compound  symmetry  theory  result
Zr2Fe3Si (zirconium iron silicide)  No. 194  r²SCAN  width of the hyperbolic range of photon energy 0.00 eV; chroma C* 3; lightness L* 80; redness a* 1; yellowness b* 2; least plasma energy over polarisations 2.41 eV
Sr2CaSn2N2 (strontium calcium tin nitride)  No. 11  anisotropic Eliashberg theory in r²SCAN  superconducting temperature by anisotropic Eliashberg theory in r2SCAN 0.7 K